Crystal  Symmetry  Theory  Incompressibility [GPa]
Hf<sub>3</sub>ZrSe<sub>5</sub>Te<sub>3</sub>  Cm, monoclinic  r2SCAN+D3(BJ)  29
LuNiGa2  Cmcm  PET-OMat-S (machine-learned potential)  96
Cd<sub>2</sub>HgSSe<sub>2</sub>  P3m1, trigonal  DFT (LDA)  59
HfNi<sub>3</sub>Ge<sub>2</sub>  P6<sub>3</sub>/mmc, hexagonal  DFT-PBEsol  185